Calculated properties

HSE06 with spin–orbit coupling predicts that ordered ZnSiAs$_{1.5}$P$_{0.5}$ [No. 5] has a relaxation-time-normalized electrical conductivity of the undoped crystal along its most conductive axis at 900 K of 0.00015 ×10¹⁸ per Ω m s, an undoped electrical conductivity over relaxation time along the second principal axis at 900 K of 0.00014 ×10¹⁸ per Ω m s and an undoped σ/τ along the least conducting axis at 900 K of 0.00013 ×10¹⁸ per Ω m s.

r2SCAN with spin–orbit coupling gives ZrSrN$_2$ [No. 166] (remark: The undoped crystal's own electrons and holes change the coefficient by 10 μV/K or more up to 10¹⁸ per cm³ at 600 K and up to 10¹⁹ at 900 K, and the second set's often at heavier doping and lower temperature too. Those values, of which some even have their sign reversed, hang on the gap, and on giving electrons and holes the same relaxation time. r2SCAN usually makes a gap too narrow. HSE06 gives these bands a gap of 1.15 eV) an intrinsic σ/τ along the a axis at room temperature of 1.7e-05 ×10¹⁸ per Ω m s, an intrinsic σ/τ along the a axis at 600 K of 0.020 ×10¹⁸ per Ω m s, an intrinsic σ/τ along the a axis at 900 K of 0.28 ×10¹⁸ per Ω m s, an undoped conductivity σ along lattice vector c divided by scattering time τ at room temperature of 1.4e-05 ×10¹⁸ per Ω m s, an undoped conductivity σ along lattice vector c divided by scattering time τ at 600 K of 0.017 ×10¹⁸ per Ω m s and an undoped conductivity σ along lattice vector c divided by scattering time τ at 900 K of 0.25 ×10¹⁸ per Ω m s.

r2SCAN with spin–orbit coupling gives CuZn3InS5 [P1] (remark: The undoped crystal's own electrons and holes change the coefficient by 10 μV/K or more up to 10¹⁸ per cm³ at 900 K, and the second set's often at heavier doping and lower temperature too. Those values hang on the gap, and on giving electrons and holes the same relaxation time. r2SCAN usually makes a gap too narrow. HSE06 gives these bands a gap of 2.18 eV) a relaxation-time-normalized electrical conductivity of the undoped crystal along its most conductive axis at 900 K of 0.0030 ×10¹⁸ per Ω m s, an undoped electrical conductivity over relaxation time along the second principal axis at 900 K of 0.0025 ×10¹⁸ per Ω m s and an undoped σ/τ along the least conducting axis at 900 K of 0.0024 ×10¹⁸ per Ω m s.

r2SCAN with spin–orbit coupling gives GaCdSbS [No. 160] (remark: The undoped crystal's own electrons and holes change the coefficient by 10 μV/K or more up to 10¹⁸ per cm³ at 600 K and up to 10¹⁹ at 900 K, and the second set's often at heavier doping and lower temperature too. Those values hang on the gap, and on giving electrons and holes the same relaxation time. r2SCAN usually makes a gap too narrow. HSE06 gives these bands a gap of 0.68 eV) an intrinsic σ/τ along the a axis at room temperature of 0.00077 ×10¹⁸ per Ω m s, an intrinsic σ/τ along the a axis at 600 K of 0.067 ×10¹⁸ per Ω m s, an intrinsic σ/τ along the a axis at 900 K of 0.38 ×10¹⁸ per Ω m s, an undoped conductivity σ along lattice vector c divided by scattering time τ at room temperature of 0.00046 ×10¹⁸ per Ω m s, an undoped conductivity σ along lattice vector c divided by scattering time τ at 600 K of 0.047 ×10¹⁸ per Ω m s and an undoped conductivity σ along lattice vector c divided by scattering time τ at 900 K of 0.29 ×10¹⁸ per Ω m s.

HSE06 with spin–orbit coupling predicts that Ag2GeTe2S [Cmc21] has a σ/τ at zero doping and T = 600 K of 0.011 ×10¹⁸ per Ω m s and a σ/τ at zero doping and T = 900 K of 0.13 ×10¹⁸ per Ω m s.

r2SCAN with spin–orbit coupling gives AlCuOSe [No. 129] (remark: The undoped crystal's own electrons and holes change the coefficient by 10 μV/K or more up to 10²¹ per cm³ at 300 K, up to 10²¹ at 600 K and up to 10²¹ at 900 K, and the second set's often at heavier doping and lower temperature too. Those values hang on the overlap, and on giving electrons and holes the same relaxation time. r2SCAN can close a real gap. HSE06 gives these bands no gap) an intrinsic σ/τ along the a axis at room temperature of 110 ×10¹⁸ per Ω m s, an intrinsic σ/τ along the a axis at 600 K of 120 ×10¹⁸ per Ω m s, an intrinsic σ/τ along the a axis at 900 K of 130 ×10¹⁸ per Ω m s, an undoped conductivity σ along lattice vector c divided by scattering time τ at room temperature of 20 ×10¹⁸ per Ω m s, an undoped conductivity σ along lattice vector c divided by scattering time τ at 600 K of 18 ×10¹⁸ per Ω m s and an undoped conductivity σ along lattice vector c divided by scattering time τ at 900 K of 16 ×10¹⁸ per Ω m s.

r2SCAN with spin–orbit coupling predicts that SnZnSbAs [No. 160] (remark: The undoped crystal's own electrons and holes change the coefficient by 10 μV/K or more up to 10¹⁹ per cm³ at 300 K, up to 10²⁰ at 600 K and up to 10²⁰ at 900 K, and the second set's often at heavier doping and lower temperature too. Those values, of which some even have their sign reversed, hang on the overlap, and on giving electrons and holes the same relaxation time. r2SCAN can close a real gap. HSE06 gives these bands a gap of 0.24 eV) has an intrinsic σ/τ along the a axis at room temperature of 1.5 ×10¹⁸ per Ω m s, an intrinsic σ/τ along the a axis at 600 K of 3.7 ×10¹⁸ per Ω m s, an intrinsic σ/τ along the a axis at 900 K of 7.1 ×10¹⁸ per Ω m s, an undoped conductivity σ along lattice vector c divided by scattering time τ at room temperature of 0.95 ×10¹⁸ per Ω m s, an undoped conductivity σ along lattice vector c divided by scattering time τ at 600 K of 3.0 ×10¹⁸ per Ω m s and an undoped conductivity σ along lattice vector c divided by scattering time τ at 900 K of 6.1 ×10¹⁸ per Ω m s.

r2SCAN with spin–orbit coupling predicts that BaNiC2 [Amm2] (remark: The undoped crystal's own electrons and holes change the coefficient by 10 μV/K or more up to 10¹⁸ per cm³ at 300 K, up to 10²⁰ at 600 K and up to 10²⁰ at 900 K, and the second set's often at heavier doping and lower temperature too. Those values, of which some even have their sign reversed, hang on the gap, and on giving electrons and holes the same relaxation time. r2SCAN usually makes a gap too narrow. HSE06 gives these bands a gap of 0.77 eV) has an undoped conductivity σ along lattice vector c divided by scattering time τ at room temperature of 0.0060 ×10¹⁸ per Ω m s, an undoped conductivity σ along lattice vector c divided by scattering time τ at 600 K of 0.51 ×10¹⁸ per Ω m s and an undoped conductivity σ along lattice vector c divided by scattering time τ at 900 K of 2.9 ×10¹⁸ per Ω m s.

r2SCAN with spin–orbit coupling gives Sr2AuN [Cmcm] (remark: The undoped crystal's own electrons and holes change the coefficient by 10 μV/K or more up to 10²⁰ per cm³ at 300 K, up to 10²⁰ at 600 K and up to 10²¹ at 900 K, and the second set's often at heavier doping and lower temperature too. Those values, of which some even have their sign reversed, hang on the gap, and on giving electrons and holes the same relaxation time. r2SCAN can close a real gap. HSE06 gives these bands a gap of 0.05 eV) a σ/τ at zero doping and T = 300 K of 5.5 ×10¹⁸ per Ω m s, a σ/τ at zero doping and T = 600 K of 15 ×10¹⁸ per Ω m s and a σ/τ at zero doping and T = 900 K of 23 ×10¹⁸ per Ω m s.

r2SCAN with spin–orbit coupling predicts that Ge$_2$SiS$_6$ [No. 72] has an intrinsic σ/τ along the a axis at 900 K of 3.5e-05 ×10¹⁸ per Ω m s, an undoped electrical conductivity over relaxation time along the b axis at 900 K of 9.1e-06 ×10¹⁸ per Ω m s and an undoped conductivity σ along lattice vector c divided by scattering time τ at 900 K of 7.9e-05 ×10¹⁸ per Ω m s.

HSE06 with spin–orbit coupling gives BaAs$_2$P [No. 12] a relaxation-time-normalized electrical conductivity of the undoped crystal along its most conductive axis at 600 K of 0.0017 ×10¹⁸ per Ω m s, a relaxation-time-normalized electrical conductivity of the undoped crystal along its most conductive axis at 900 K of 0.053 ×10¹⁸ per Ω m s, an undoped electrical conductivity over relaxation time along the second principal axis at 600 K of 0.00061 ×10¹⁸ per Ω m s, an undoped electrical conductivity over relaxation time along the second principal axis at 900 K of 0.022 ×10¹⁸ per Ω m s, an undoped σ/τ along the least conducting axis at 600 K of 0.00045 ×10¹⁸ per Ω m s and an undoped σ/τ along the least conducting axis at 900 K of 0.015 ×10¹⁸ per Ω m s.

r2SCAN with spin–orbit coupling predicts that ZrCoCuS$_4$ [No. 74] (remark: The undoped crystal's own electrons and holes change the coefficient by 10 μV/K or more up to 10¹⁸ per cm³ at 300 K, up to 10²⁰ at 600 K and up to 10²⁰ at 900 K, and the second set's often at heavier doping and lower temperature too. Those values, of which some even have their sign reversed, hang on the gap, and on giving electrons and holes the same relaxation time. r2SCAN usually makes a gap too narrow) has an intrinsic σ/τ along the a axis at room temperature of 0.014 ×10¹⁸ per Ω m s, an intrinsic σ/τ along the a axis at 600 K of 0.80 ×10¹⁸ per Ω m s, an intrinsic σ/τ along the a axis at 900 K of 3.9 ×10¹⁸ per Ω m s, an undoped electrical conductivity over relaxation time along the b axis at room temperature of 0.010 ×10¹⁸ per Ω m s, an undoped electrical conductivity over relaxation time along the b axis at 600 K of 0.60 ×10¹⁸ per Ω m s and an undoped electrical conductivity over relaxation time along the b axis at 900 K of 2.9 ×10¹⁸ per Ω m s.